{"formula": "Ge(100)-(2×1), with one H on each dimer atom", "case": "etch step (*Ge)2(*GeH)Ge(CH3) + HF(g) → (*Ge)2GeF(CH3) + *GeH2 (HF breaking the Ge-Ge dimer bond), 1.28 nm² cell", "xc": "RPBE//r2SCAN+rVV10", "remark": "not checked against measurements", "E_ads of the reactant (negative if bound) [eV]": -0.01, "energy of the product state with respect to the non-interacting reactants [eV]": 0.11}